HSE06 + SOC predicts that hole transport in hexagonal perovskite Nb4Ba5O15 has a S at carrier concentration 1e+18 cm⁻³ and T = 600 K of 809 μV K⁻¹, a S at carrier concentration 1e+19 cm⁻³ and T = 600 K of 611 μV K⁻¹, a S at carrier concentration 1e+20 cm⁻³ and T = 600 K of 413 μV K⁻¹ and a S at carrier concentration 1e+21 cm⁻³ and T = 600 K of 214 μV K⁻¹.